First-principles data

## ZrNi4B (P6/mmm)
r²SCAN results
Im ε_inter at ħω = 0.5 eV: 96
Im ε_inter at ħω = 0.75 eV: 77
Im ε_inter at ħω = 1 eV: 54
Im ε_inter at ħω = 1.25 eV: 41
Im ε_inter at ħω = 1.5 eV: 33
Im ε_inter at ħω = 2 eV: 23

## VFe₆Al (P4/mmm)
r²SCAN results
Im ε_inter at ħω = 3 eV: 18
Im ε_inter at ħω = 5 eV: 6.7

## HfRhP (Pnma)
r²SCAN results
Im ε_inter at ħω = 3 eV: 17
Im ε_inter at ħω = 5 eV: 9.6

## RuRhIn₂ (P4/mmm)
r²SCAN results
Im ε_inter at ħω = 0.5 eV: 30
Im ε_inter at ħω = 0.75 eV: 19
Im ε_inter at ħω = 1 eV: 18
Im ε_inter at ħω = 1.25 eV: 17
Im ε_inter at ħω = 1.5 eV: 19
Im ε_inter at ħω = 2 eV: 15